We ran r2SCAN-D4//ωB97X-D3(BJ) on the gas-phase dissociation CoMe(CO)3 → Co(CO)3 + CH3 (remark: not checked against measurements; the double hybrid and the other functionals disagree; a ground state's spin is unsure) and found that its dissociation energy at 0 K is 1.68 eV.
When MoCl5 adsorbed on a full inhibitor layer of pivalic acid (bound by tBuCOOH + OH* → C5H9O2* + H2O; 2.8 per nm²) on amorphous SiO2 with 4.1 OH per nm² (1.45 nm² cell, gas at 10 Pa) is calculated with transition-state theory on rev-vdW-DF2//r2SCAN+rVV10 (remark: not checked against measurements; one patch of a glass that a learned potential made; the slab has a lower form; with estimated vibrations), the log10 of the equilibrium fractional coverage by the intact molecule at 400 °C, ignoring reactions is -8.3.
When the reaction Ir(acac)(CO)2* → Ir(acac)(CO)* + CO* on Ir(111) precovered with 1.2 acac per nm² (1.61 nm² cell, acac: acetylacetonate) is calculated with r2SCAN+rVV10//rev-vdW-DF2 (remark: the same calculation in rev-vdW-DF2 missed its lab check on clean surfaces' barriers), the ETS − EIS, with the adsorbed reactant as initial state is 0.54 eV, the saddle-point energy with respect to the gaseous reactant is -2.78 eV and the transition-state energy relative to that on the clean surface, both referenced to the gas phase is 0.43 eV.
When a Mg dopant on a Si site neighboring an O dopant on a N site in β-Si3N4 (charge 0, spin 1/2, on the N site with 3 Si at a mean 1.74 Å, about C1 symmetry, nucleus: Si with 4 N at 1.73 to 1.74 Å, 3.34 Å from the atom with the most spin) is calculated with hybrid DFT (HSE06) (remark: the isotropic part lacks core polarization), the Fermi-contact hyperfine coupling a for silicon-29 is 3.98 MHz and the anisotropic HF interaction constant b for ²⁹Si (defined by A∥ = a + 2b) is -0.49 MHz.
We ran r2SCAN + a Boltzmann size-effect model on Cu3Sn (P63/mmc) ((10-10) top surface, current along [0001], single crystal with fully diffuse surfaces) (remark: not checked against measurements; its bulk resistivity comes from a calculation that missed its lab check) and found that its film resistivity ρ at t = 5 nm, T = 295 K is 14.6 micro-ohm cm, its film resistivity ρ at t = 10 nm, T = 295 K is 10.6 micro-ohm cm and its film resistivity ρ at t = 20 nm, T = 295 K is 8.39 micro-ohm cm.
When the gas-phase dissociative ionization e⁻ + RhCp2 → RhCp⁺ + Cp + 2 e⁻ is calculated with ωB97M-V//ωB97X-D3(BJ) (remark: not checked against measurements), the thermodynamic threshold (T = 0 K) is 10.24 eV.
When a C atom (in C2H5; bonded to 2 H and C, and to Si of the surface) of reacted ZnEt2 (split into C2H5Zn (on Co and Si) and C2H5 (on Si)) on bare CoSi2(111), ending in a Si-Co-Si trilayer (coverage 0.91 per nm²) is calculated with PBEsol ΔSCF on r2SCAN+rVV10 geometries (remark: its lab check passed, but had no case like this; other products may be lower), the EB(C 1s) (EF = 0, calibrated to one experimental line) is 283.42 eV.
We ran PBE0-D3(BJ)//ωB97X-D3(BJ) on the gas-phase ion-pair formation e⁻ + SiHMe(OEt) → SiHMe⁻ + OEt⁺ (rearranged) + e⁻ (remark: not checked against measurements) and found that its thermodynamic threshold (T = 0 K) is 9.30 eV.
We ran rev-vdW-DF2 on the W_Nb defect 3.3 Å beneath the Si-terminated (10-12) surface of NbSi2 and found that its W height above the topmost atoms of the clean surface is -3.32 Å, its W displacement from the ideal lattice site is 0.04 Å, its minimum W–Si interatomic distance is 2.57 Å, its W Bader charge is 0.16 e and its largest host-lattice atomic displacement u_max is 0.08 Å.
We ran r2SCAN+rVV10 on a free-standing (100) film of 7 cation layers cut from polar orthorhombic (Pca21) HfO2 (polar axis c, bare) (remark: not checked against measurements) and found that its cation layer 1–2 spacing (surface layer = 1, avg. of both sides) is 2.648 Å, its cation layer 2–3 spacing (surface layer = 1, avg. of both sides) is 2.634 Å and its cation layer 3–4 spacing (surface layer = 1, avg. of both sides) is 2.623 Å.
We ran rev-vdW-DF2 on Ta(N(CH3)2)N adsorbed on N-terminated ε-TaN(10-11) (remark: this method missed its lab check) and found that its E_f (vs. Ta(s), CH4(g), NH3(g), H2(g)) is -0.51 eV.
When one CO2 molecule in hydrogenated amorphous silicon carbon nitride (SiCN:H) with 21 at.% H (model composition Si46N32C26H28) (lowest-energy site in one cell, centered 1.59 Å from the nearest atom of the pristine glass, shortest contact O–H 1.94 Å) is calculated with rev-vdW-DF2 on r2SCAN+rVV10 geometries (remark: not checked against measurements; the glass is a bond-switching model; for the intact gas, which may also react with the glass), the insertion energy (from the gas phase, negative when bound) is 0.59 eV.
When interstitial H at the 1/2⟨111⟩ edge dislocation in Mo (Im-3m) (Burgers vector b = 1/2⟨111⟩, ξ = ⟨112⟩, glide on (110), linear defect density of 1 per 7.7 Å) is calculated with r2SCAN on PBEsol geometries (remark: this method missed its lab check in other metals), the defect–dislocation binding energy, positive for attraction is 0.74 eV.
When Bi_3 cluster supported on a MoS2 monolayer (lowest-energy 2D structure, lying flat) is calculated with r2SCAN+rVV10, the shortest Bi-Bi internuclear distance in the cluster is 2.87 Å, the closest contact with a surface S atom is 3.27 Å, the cluster charge by Bader (QTAIM) partitioning is 0.30 e, the sum of the Hirshfeld spin moments of the cluster atoms is 0.7 μ_B and the metal–support adhesion energy of the whole cluster, with the free cluster held in its adsorbed shape (positive if bound) is 0.68 eV.
When a W dopant on a B site in cubic BN is calculated with DD-RSH-CAM (remark: spin-orbit coupling matters here, and is left out; less sure for a partly filled d or f shell), the (3+/2+) CTL above the VBM is 0.36 eV, the (3+/2+) CTL below the CBM is 6.18 eV, the (2+/+) CTL above the VBM is 1.54 eV, the (2+/+) CTL below the CBM is 5.00 eV, the (+/0) CTL above the VBM is 4.70 eV and the (+/0) CTL below the CBM is 1.84 eV.
When the gas-phase reaction AlH(CH3)I → Al(CH3) + HI is calculated with ωB97M(2)//PBE0-D3(BJ) (remark: the same calculation in ωB97M-V missed its lab check on main-group barriers), the activation enthalpy ΔH‡ at 298 K, one step is 263.2 kJ mol⁻¹.
When self-trapped holes (a peroxide at charge +2) in amorphous In-Ga-Zn oxide (In:Ga:Zn = 1:3:6) (on atoms within a few Å of an O site at the top of the valence band, originally bonded to Zn at 1.93 Å, Zn at 2.02 Å, Zn at 2.03 Å, Zn at 2.13 Å, Fermi level at the conduction band minimum, against the perfect film) is calculated with hybrid DFT (HSE06) (remark: a learned potential made the glass; not checked against measurements, and a related check on crystals missed; one site in one model), the formation energy at charge +2 is 3.34 eV.
We ran r2SCAN+rVV10 on a free-standing (101) film of 8 cation layers cut from polar orthorhombic (Pca21) ZrO2 (polar axis c, at +1.5% biaxial strain, bare) (remark: not checked against measurements) and found that its in-plane normal stress of the equally strained bulk along the 5.14 Å lattice vector (positive in tension) is 5.88 GPa, its in-plane σ_bulk perpendicular to the 5.14 Å cell edge at the same strain (σ > 0 in tension) is 4.41 GPa and its magnitude of the in-plane shear component of the bulk stress tensor at the same strain (x along the 5.14 Å cell vector) is 0.04 GPa.
We ran DFT (r2SCAN) on a N dopant on an O site neighboring an O vacancy defect in argutite (GeO2) (minimum-energy configuration at every charge state) (remark: not checked against measurements) and found that its trace of the relaxation volume tensor for q = +2, EF at the VBM is 4.6 Å³ and its trace of the relaxation volume tensor for q = +2, EF at the CBM is 21.1 Å³.
When a Ru dopant on an In site in bixbyite In2O3 (Ia-3) (charge +2, spin 3/2, on the In site with 6 O at a mean 2.18 Å, about S6 symmetry, nucleus: O with 4 In at 2.10 to 2.26 Å, 4.04 Å from the atom with the most spin, mean of 6 alike) is calculated with r2SCAN on HSE06 geometries, the CQ(¹⁷O) is -1.41 MHz and the Voronoi spin population of the atom is 0.024 electrons.
We ran DFT-PBEsol on wurtzite-type Ga0.75Sc0.25N with yttrium substituted on 12.5% of the cation sites (σ = 0, Ga30Sc12Y6N48 SQS (one configuration), homogeneous P reversal, wurtzite → h-BN-like → inverted wurtzite) (remark: the same calculation in r2SCAN+rVV10 missed its lab check; real films switch at far lower fields) and found that its intrinsic coercive field from max. dE/dP along the path, forward switching is 16.0 MV/cm and its Ec,int from the path's maximum slope, backward direction is 16.3 MV/cm.
We ran ωB97X-D3(BJ) on gaseous Se(OMe)⁺ (triplet, cation of: methoxoselenium) and found that its Se partial atomic charge (Hirshfeld) is 0.74 e, its Hirshfeld charge on the methoxy ligand is 0.26 e, its Hirshfeld spin population ρ_spin(Se) is 1.58 and its Hirshfeld spin population of the methoxide ligand is 0.42.
We ran rev-vdW-DF2 on Ru(C2H5)Cp(CO)2 adsorbed on Ru(0001) precovered with 7.5 H per nm² (A = 1.59 nm²) and found that its shortest ruthenium-ruthenium bond from adsorbate to surface is 2.80 Å, its shortest C–Ru bond length between adsorbate and surface is 2.10 Å, its shortest O–Ru bond length between adsorbate and surface is 2.14 Å, its longest ruthenium-carbon bond length in the adsorbate is 2.37 Å, its longest C–C bond in the adsorbed species is 1.51 Å and its C-O bond length of the adsorbed species is 1.26 Å.
When SiGe:Sn (F-43m, N_Sn = 7.3×10²⁰ cm⁻³, 3.12% of Si sites) (chemically ordered alloy, periodic neutral impurities, r2SCAN lattice of the undoped host, spin-orbit coupling neglected) is calculated with HSE06 on r2SCAN geometries (remark: not checked against measurements), the number of free carriers per dopant atom in the host bands is 0.00, the theoretical forbidden energy gap of the dopant-free host is 1.091 eV and the energy separation of filled and empty bands in the doped crystal at the calculated k-points is 1.055 eV.
We ran DFT (r2SCAN) on an O atom (bonded to 1 In, 1 Ga and 1 Zn; 3.53 Å from the defect) at interstitial H (charge -1; as H on metal; nearest metals In at 1.9 Å, In at 1.9 Å, Zn at 2.9 Å, Ga at 3.1 Å and Zn at 3.7 Å) in InGaZnO4 (amorphous, quench rate = 270 K/ps) (remark: such values missed their lab check; a learned potential made the glass; usually not the lowest form at this charge) and found that its NQCC C_Q for ¹⁷O is 5.40 MHz and its EFG tensor asymmetry is 0.26.
We ran r2SCAN+rVV10 on the reaction AsH3 → AsH2* + H* (with the H going to the surface's O) on non-crystalline Al2O3 with 7.2 surface OH groups per square nanometer (supercell area of 1.11 nm²) (remark: not checked against measurements; one patch of a glass that a learned potential made; the slab has a lower form) and found that its reaction energy to the adsorbed products relative to the separated reactants (annealed surface) is -0.05 eV.
When Ta (Im-3m) (in tension along [111], other stresses relaxed) is calculated with DFT-PBEsol, the true stress at 10% tensile strain is 12.1 GPa, the true stress at 12.5% tensile strain is 14.5 GPa, the true stress at 15% tensile strain is 17.3 GPa, the true stress at 17.5% tensile strain is 19.9 GPa and the true stress at 20% tensile strain is 22.4 GPa.
We ran HSE06 on r2SCAN+rVV10 geometries on zinc and tantalum co-doped GaN, hexagonal BN-like polymorph with planarity enforced, 8.33% and 4.17% of cation sites respectively (stress-free, Ga42Zn4Ta2N48 SQS supercell, one configuration) (remark: not checked against measurements) and found that its valence band top measured from that of the wurtzite phase, using anion alignment is 0.37 eV and its lowest unoccupied level relative to that of the wurtzite phase, aligned at the anions is -0.01 eV.
When the gas-phase reaction Sc(nPr)3 → ScH(nPr)2 + propene is calculated with transition-state theory on PBE0-D3(BJ) (remark: not checked against measurements; the saddle lies below the separated products), the decadic logarithm of k∞ in s⁻¹ at a temperature of 200 °C is 4.8, the decadic logarithm of k∞ in s⁻¹ at a temperature of 300 °C is 6.3 and the decadic logarithm of k∞ in s⁻¹ at a temperature of 400 °C is 7.4.
When Al (Fm-3m) is calculated with DFT (r2SCAN) (remark: not checked against measurements), the electron-phonon coupling constant λ is 0.393, the transport e-ph coupling strength λtr is 0.323 and the ω_log is 26.7 meV. Experiment gives Al (Fm-3m) an electron–phonon coupling constant of 0.38 (by McMillan's formula).
We ran TASK on r2SCAN geometries on crystalline GaAs (F-43m) containing 6.25 S_As impurities per hundred As sites (1.4×10²¹ cm⁻³) (periodic dopants in charge state q = 0, undoped lattice parameters from r2SCAN, w/o SOC) (remark: the same calculation in HSE06 missed its lab check; the Fermi level is uncertain; the sampled k-points may miss some valleys) and found that its Fermi level with the valence band maximum set to zero is 2.321 eV and its increase in the optical gap ΔEg,opt is 0.878 eV.
When a Ga dangling bond (backed by three N) with added Cl near the interface of Al2O3 on Al0.25Ga0.75N(0001) (in the Al0.25Ga0.75N, 0.8 Å away from interface 1 with Al2O3, gallium face (0001)) is calculated with hybrid DFT (HSE06) (remark: one site in one model; a metastable level; a lower structure may be missing; the passivant also bonds to other atoms; this method missed its lab check), the (+2/+1) charge transition level above the VBM of Al0.25Ga0.75N is 0.18 eV.